Calculated properties

- Sr$_{2}$AgO$_{2}$F in No. 166, hole-type charge carriers: r2SCAN with spin–orbit coupling (remark: The holes are so heavy that they may hop rather than move in bands, which the calculation assumes) Seebeck coefficient S at T = 300 K and doping concentration 1e+18 cm⁻³ 825 μV/K, Seebeck coefficient S at T = 300 K and doping concentration 1e+19 cm⁻³ 626 μV/K, Seebeck coefficient S at T = 300 K and doping concentration 1e+20 cm⁻³ 428 μV/K, Seebeck coefficient S at T = 300 K and doping concentration 1e+21 cm⁻³ 227 μV/K
- benitoite-type SnBaSi3O9, free holes: HSE06 with spin–orbit coupling Seebeck coefficient S at T = 300 K and doping concentration 1e+18 cm⁻³ 701 μV/K, Seebeck coefficient S at T = 300 K and doping concentration 1e+19 cm⁻³ 502 μV/K, Seebeck coefficient S at T = 300 K and doping concentration 1e+20 cm⁻³ 304 μV/K, Seebeck coefficient S at T = 300 K and doping concentration 1e+21 cm⁻³ 112 μV/K
- KH3PO3F in P21/c, electrons: HSE06 with spin–orbit coupling Seebeck coefficient S at T = 300 K and doping concentration 1e+18 cm⁻³ -645 μV/K, Seebeck coefficient S at T = 300 K and doping concentration 1e+19 cm⁻³ -447 μV/K, Seebeck coefficient S at T = 300 K and doping concentration 1e+20 cm⁻³ -250 μV/K, Seebeck coefficient S at T = 300 K and doping concentration 1e+21 cm⁻³ -80 μV/K
- Sb$_{2}$S$_{3}$ in No. 12, hole-type charge carriers: r2SCAN with spin–orbit coupling (remark: The undoped crystal's own electrons and holes change the coefficient by 10 μV/K or more up to 10¹⁸ per cm³ at 900 K, and the second set's often at heavier doping and lower temperature too. Those values hang on the gap, and on giving electrons and holes the same relaxation time. r2SCAN usually makes a gap too narrow. HSE06 gives these bands a gap of 1.69 eV) Seebeck coefficient S at T = 300 K and doping concentration 1e+18 cm⁻³ 669 μV/K, Seebeck coefficient S at T = 300 K and doping concentration 1e+19 cm⁻³ 470 μV/K, Seebeck coefficient S at T = 300 K and doping concentration 1e+20 cm⁻³ 271 μV/K, Seebeck coefficient S at T = 300 K and doping concentration 1e+21 cm⁻³ 78 μV/K
- C12H6Li2O4 in P21/c, electrons: r2SCAN with spin–orbit coupling Seebeck coefficient S at T = 300 K and doping concentration 1e+18 cm⁻³ -692 μV/K, Seebeck coefficient S at T = 300 K and doping concentration 1e+19 cm⁻³ -494 μV/K, Seebeck coefficient S at T = 300 K and doping concentration 1e+20 cm⁻³ -298 μV/K, Seebeck coefficient S at T = 300 K and doping concentration 1e+21 cm⁻³ -112 μV/K
- Hg3BeTe4 in P-43m, holes: r2SCAN with spin–orbit coupling (remark: The undoped crystal's own electrons and holes change the coefficient by 10 μV/K or more up to 10¹⁹ per cm³ at 600 K and up to 10¹⁹ at 900 K, and the second set's often at heavier doping and lower temperature too. Those values, of which some even have their sign reversed, hang on the gap, and on giving electrons and holes the same relaxation time. r2SCAN usually makes a gap too narrow. HSE06 gives these bands a gap of 0.63 eV) Seebeck coefficient S at T = 300 K and doping concentration 1e+18 cm⁻³ 500 μV/K, Seebeck coefficient S at T = 300 K and doping concentration 1e+19 cm⁻³ 305 μV/K, Seebeck coefficient S at T = 300 K and doping concentration 1e+20 cm⁻³ 125 μV/K, Seebeck coefficient S at T = 300 K and doping concentration 1e+21 cm⁻³ 34 μV/K
- Cu$_{2}$HgSiTe$_{2}$Se$_{2}$ in No. 5, electrons as charge carriers: HSE06 with spin–orbit coupling Seebeck coefficient S at T = 300 K and doping concentration 1e+18 cm⁻³ -223 μV/K, Seebeck coefficient S at T = 300 K and doping concentration 1e+19 cm⁻³ -101 μV/K, Seebeck coefficient S at T = 300 K and doping concentration 1e+20 cm⁻³ -56 μV/K
- DyBi2O4Cl in P4/mmm, electrons: r2SCAN with spin–orbit coupling Seebeck coefficient S at T = 300 K and doping concentration 1e+18 cm⁻³ -348 μV/K, Seebeck coefficient S at T = 300 K and doping concentration 1e+19 cm⁻³ -164 μV/K, Seebeck coefficient S at T = 300 K and doping concentration 1e+20 cm⁻³ -47 μV/K